[r2SCAN meta-GGA] non-crystalline In-Ga oxide of metal composition In:Ga = 1:5, Ga atom (bonded to 5 O; 3.63 Å from the defect) at interstitial H (charge +1; as a hydroxyl; nearest metals Ga at 2.4 Å, Ga at 2.6 Å, Ga at 2.7 Å, In at 2.8 Å and In at 2.9 Å) (remark: not checked against measurements; a learned potential made the glass; without the cell's charged background, about 0.2 eV higher per unit of positive charge; with the core hole its sign may differ): initial-state Ga 1s core-level binding energy shift relative to the Ga average in the defect-free film = 0.11 eV, Ga 1s binding energy shift without final-state effects, relative to the same atom in the absence of the defect = 0.00 eV
[r2SCAN meta-GGA] a-Ga2O3, Ga atom (bonded to 5 O; 3.83 Å from the defect) at interstitial H (charge -1; as H on metal; nearest metals Ga at 1.6 Å, Ga at 2.8 Å, Ga at 2.9 Å, Ga at 3.0 Å and Ga at 3.2 Å) (remark: not checked against measurements; a learned potential made the glass; usually not the lowest form at this charge; without the cell's charged background, about 0.2 eV higher per unit of positive charge; with the core hole its sign may differ): initial-state Ga 1s core-level binding energy shift relative to the Ga average in the defect-free film = 0.09 eV, Ga 1s binding energy shift without final-state effects, relative to the same atom in the absence of the defect = -0.07 eV
[r2SCAN meta-GGA] In-Ga-Zn oxide (amorphous, 1:1:2 metal atomic ratio), Ga atom (bonded to 4 O; 3.83 Å from the defect) at an O vacancy (charge 0; the missing O was bonded to 1 In and 2 Zn; nearest metals Zn at 1.6 Å, Zn at 1.6 Å, In at 2.1 Å, Zn at 2.8 Å and In at 3.0 Å) (remark: not checked against measurements; a learned potential made the glass; with the core hole its sign may differ): initial-state Ga 1s core-level binding energy shift relative to the Ga average in the defect-free film = 0.20 eV, Ga 1s binding energy shift without final-state effects, relative to the same atom in the absence of the defect = -0.04 eV
[r2SCAN meta-GGA] non-crystalline Ga-Zn oxide of metal composition Ga:Zn = 1:2, Ga atom (bonded to 4 O; 2.72 Å from the defect) at interstitial H (charge -1; as a hydroxyl; nearest metals Zn at 2.5 Å, Zn at 2.6 Å, Ga at 2.7 Å, Zn at 2.7 Å and Ga at 2.7 Å) (remark: not checked against measurements; a learned potential made the glass; metals trap two of the electrons, and in HSE06 such forms are almost never as stable as charge +1; includes a lasting rearrangement of the glass; without the cell's charged background, about 0.2 eV higher per unit of positive charge; with the core hole its sign may differ): initial-state Ga 1s core-level binding energy shift relative to the Ga average in the defect-free film = 0.35 eV, Ga 1s binding energy shift without final-state effects, relative to the same atom in the absence of the defect = -0.10 eV
[r2SCAN meta-GGA] non-crystalline Ga-Zn oxide of metal composition Ga:Zn = 2:1, Ga atom (bonded to 4 O; 3.22 Å from the defect) at an O vacancy holding two H (charge 0; as two H on metals; the missing O was bonded to 3 Ga; nearest metals Ga at 1.8 Å, Ga at 2.1 Å, Ga at 2.2 Å, Zn at 3.4 Å and Ga at 3.5 Å) (remark: not checked against measurements; a learned potential made the glass; with the core hole its sign may differ): initial-state Ga 1s core-level binding energy shift relative to the Ga average in the defect-free film = -0.06 eV, Ga 1s binding energy shift without final-state effects, relative to the same atom in the absence of the defect = -0.02 eV